Computed values

r²SCAN+rVV10 gives strontium silver telluride (Sr2AgTe3) in Cmcm a Fermi-level DOS including spin-orbit effects of 0.59 per eV per atom.
r²SCAN gives the Fe-Ir-Al compound Fe3IrAl4 in Pmmm a Fermi-level DOS including spin-orbit effects of 0.53 per eV per atom and a binding energy per atom relative to free atoms (SOC included) of 4.71 eV/atom.